formula; system; functional; remark; result
AlH(CH3)Br adsorbed on Al-terminated Al3Ta(110); -; rev-vdW-DF2; -; "shortest bond from adsorbate Al to surface Al 2.69 Å; shortest bond from adsorbate Al to surface Ta 2.79 Å; shortest bond from adsorbate Br to surface Al 2.56 Å; shortest bond from adsorbate H to surface Al 1.75 Å; Al-Br bond length within the adsorbate 2.54 Å; Al-C bond length within the adsorbate 1.98 Å"
Al(acac)Cl adsorbed on Al-terminated RuAl(100); acac: acetylacetonate; rev-vdW-DF2; -; "shortest bond from adsorbate Al to surface Al 2.58 Å; shortest bond from adsorbate Al to surface Ru 2.62 Å; shortest bond from adsorbate O to surface Al 1.86 Å; shortest bond from adsorbate C to surface Al 2.20 Å; longest C-C bond length within the adsorbate 1.52 Å; longest Al-O bond length within the adsorbate 1.86 Å"
Al(CH3CH(CH2)CH3)2I(ads) on aluminum/scandium-terminated Al3Sc(111); -; rev-vdW-DF2; "an adsorbate has partly split; some starts fell apart, so it may be short-lived"; "shortest bond from adsorbate Al to surface Al 2.67 Å; shortest bond from adsorbate Al to surface Sc 2.98 Å; shortest bond from adsorbate H to surface Sc 2.23 Å; shortest bond from adsorbate I to surface Sc 2.95 Å; shortest bond from adsorbate I to surface Al 3.02 Å; longest Al-C bond length within the adsorbate 2.02 Å"
AlCpCl2 adsorbed on Al-terminated θ-CuAl2(001); -; rev-vdW-DF2; -; "shortest bond from adsorbate Al to surface Al 2.53 Å; shortest bond from adsorbate Cl to surface Al 2.34 Å; longest Al-C bond length within the adsorbate 2.35 Å; longest C-C bond length within the adsorbate 1.44 Å; longest Al-Cl bond length within the adsorbate 2.52 Å"